First-principles data

Task: estimate the r2SCAN ΔSCF on r2SCAN+rVV10 geometries result for a surface Ni atom (bonded to 4 Si, and to Si of the adsorbate; level with the adsorbate-free surface's top heavy atom) beside reacted SiF2 (split into FSi (on Ni and Si) and F (on Si)) on pristine NiSi(010) in the Pnma setting with b as the smallest lattice parameter (coverage 0.89 per nm²) (remark: its lab check passed, but had no case like this; the thin slab distorts; the surface is metastable, as it has a lower form; other products may be lower).
Answer: binding energy offset of the nickel 2p3/2 photoemission peak from the substrate's own peak -0.38 eV, Ni 2p3/2 initial-state shift vs. the substrate line -0.50 eV and final-state component of the Ni 2p3/2 CLS (referenced to the substrate line) 0.12 eV